- PbCd<sub>3</sub>SeTe<sub>3</sub> in Pmm2, neutral Te on the Se site, 32-atom cell, from the pure elements: r2SCAN+SOC (remark: doubtful: it includes the strain energy of another functional's geometry) formation enthalpy 0.40 eV
- C14 Be<sub>2</sub>W in P6<sub>3</sub>/mmc, neutral W on the Be site (site 2 of 2), 36-atom cell, Be-rich: hybrid DFT (HSE06) (remark: doubtful: it includes the strain energy of another functional's geometry) formation enthalpy 4.99 eV
- Y<sub>5</sub>Ga<sub>2</sub>Sn in Fmmm, neutral Sn on the Ga site, 32-atom cell, from the pure elements: DFT (PBEsol) (remark: doubtful: it relaxed to a cell whose proportions differ from the given one's by over 8%) formation enthalpy -0.35 eV
- Pd<sub>3</sub>NiSn<sub>6</sub> in P2<sub>1</sub>/c, neutral interstitial Sn, 40-atom cell, from the pure elements: optPBE-vdW (remark: doubtful: it includes the strain energy of another functional's geometry) formation enthalpy 1.42 eV
- BaSi2-type strontium digermanide, neutral Ge-site vacancy (site 2 of 3), 24-atom cell, Ge-rich: MACE-MPA-0+D3(BJ) (machine-learned potential) formation enthalpy 1.12 eV
- Sr<sub>2</sub>CaPbS<sub>4</sub> in P2/m, neutral S-site vacancy (next to 1 Ca, 2 Pb and 3 Sr), 32-atom cell, from the pure elements: DFT-LDA (remark: doubtful: it includes the strain energy of another functional's geometry) formation enthalpy 4.14 eV
- NbPtGe in P2<sub>1</sub>/m, neutral Pt-site vacancy (next to 4 Ge), 36-atom cell, from the pure elements: r2SCAN+SOC (remark: doubtful: it includes the strain energy of another functional's geometry) formation enthalpy 1.29 eV
- Sc<sub>3</sub>ZrO<sub>6</sub> in P2<sub>1</sub>/m, neutral O-site vacancy (site 2 of 6), 40-atom cell, from the pure elements: DFT-LDA (remark: doubtful: it includes the strain energy of another functional's geometry) formation enthalpy 7.37 eV
- YPt<sub>2</sub>Pd in P4/mmm, neutral interstitial Pd, 32-atom cell, from the pure elements: r2SCAN+SOC (remark: doubtful: it includes the strain energy of another functional's geometry) formation enthalpy 1.84 eV
- Y<sub>3</sub>RhAl<sub>3</sub>Sn<sub>2</sub> in P31m, neutral interstitial Y, 27-atom cell, from the pure elements: optB88-vdW (remark: doubtful: it includes the strain energy of another functional's geometry) formation enthalpy 3.38 eV
- Ca<sub>2</sub>GaAl<sub>2</sub> in C2/m, neutral Ca-site vacancy (15-fold site), 30-atom cell, from the pure elements: DFT (r2SCAN) formation enthalpy 2.53 eV
- Sr<sub>3</sub>Pt<sub>4</sub>Zn<sub>4</sub> in I-42m, neutral Pt-site vacancy, 33-atom cell, from the pure elements: hybrid DFT (HSE06) (remark: doubtful: it includes the strain energy of another functional's geometry) formation enthalpy 1.44 eV
- CeNi4B in P6/mmm, neutral B vacancy, 36-atom cell, from the pure elements: DFT (PBEsol) formation enthalpy 1.15 eV
- Ga<sub>4</sub>PAs<sub>3</sub> in P3m1, neutral P on the Ga site (site 7 of 8), 48-atom cell, from the pure elements: DFT (PBEsol) formation enthalpy 2.31 eV
- Au<sub>4</sub>GeSb<sub>3</sub> in Pm-3m, neutral Au-site vacancy (next to 6 Sb), 32-atom cell, from the pure elements: DFT (r2SCAN) (remark: doubtful) formation enthalpy 0.40 eV
- ZnAl5S8 in I-4m2, neutral S vacancy (next to 3 Al and 1 Zn), 28-atom cell, from the pure elements: hybrid DFT (HSE06) (remark: doubtful: it includes the strain energy of another functional's geometry) formation enthalpy 3.39 eV
- MgWRh<sub>6</sub> in P4/mmm, neutral Rh-site vacancy (site 1 of 2), 32-atom cell, from the pure elements: OFR2 (remark: doubtful: it includes the strain energy of another functional's geometry) formation enthalpy 2.46 eV
- In2GaN3 in Cc, neutral N vacancy (site 2 of 3), 36-atom cell, from the pure elements: DFT (PBEsol) formation enthalpy 1.86 eV
- Zr<sub>2</sub>TiGeO<sub>8</sub> in P1, neutral Zr-site vacancy (site 1 of 2), 36-atom cell, from the pure elements: MACE-MPA-0 (machine-learned potential) formation enthalpy 12.81 eV
- ZrTiCu2Si4 in P4mm, neutral Zr vacancy, 32-atom cell, from the pure elements: DFT (PBEsol) formation enthalpy 4.56 eV
- Nb<sub>5</sub>W<sub>2</sub>Mo<sub>5</sub> in C2/m, neutral Mo-site vacancy (next to 2 Mo and 6 Nb), 36-atom cell, from the pure elements: r2SCAN+SOC formation enthalpy 3.57 eV
- SnSi<sub>7</sub>C<sub>2</sub> in Cm, neutral Si-site vacancy (site 6 of 7), 30-atom cell, from the pure elements: DFT (PBEsol) formation enthalpy 2.31 eV
- InGa<sub>2</sub>Al<sub>4</sub>N<sub>7</sub> in R3m, neutral N-site vacancy (site 4 of 7), 42-atom cell, from the pure elements: DFT (r2SCAN) formation enthalpy 4.97 eV
- K<sub>2</sub>NaCoN<sub>6</sub>O<sub>12</sub> in Fm-3, neutral interstitial H, 44-atom cell, from the pure elements: DFT (r2SCAN) formation enthalpy 0.67 eV